DFT results

When monoclinic PdSc6Se3S2 in #12 is calculated with r²SCAN, the volume per atom is 19.5 A^3/atom. We ran r²SCAN on tetragonal Cs3Re2SF10 in #139 and found that its volume per atom is 21.6 A^3/atom.